* (CH₃)₂AsH adsorbed on a Si–Ge dimer of the Si(100) surface under +2% strain: Serenity (CCSD(T)-in-PBE projector embedding) binding energy of the intact molecule 1.40 eV, barrier to moving the hydrogen 0.759 eV, binding energy of the split molecule 2.77 eV, energy released on splitting 1.36 eV
* CH₃SH adsorbed on a Ge–Ge dimer of the Si(100) surface: CCSD(T) embedded in MP2 binding energy of the intact molecule 0.873 eV, barrier to moving the hydrogen 0.283 eV, binding energy of the split molecule 2.39 eV, energy released on splitting 1.52 eV